First-principles data

A surface O atom (bonded to 2 Hf, and to Hf of the adsorbate; accepting an H bond from O; 0.6 Å below the adsorbate-free surface's top heavy atom) beside intact adsorbed HfBr4 on hydroxyl-covered monoclinic HfO2(-111) with OH densities of 2.3 nm⁻² (terminal) and 2.3 nm⁻² (bridging) (at a coverage of 0.76/nm²) was studied in r²SCAN+rVV10 (remark: at best metastable, as a reacted form is lower; a bond of the surface opens), where its smallest bonded O–Hf distance equals 2.13 Å, its longest O–Hf bond length equals 2.27 Å, its O–Hf bond length to the adsorbate equals 1.96 Å and its hydrogen-bond distance to the H of the donor O–H group equals 1.75 Å.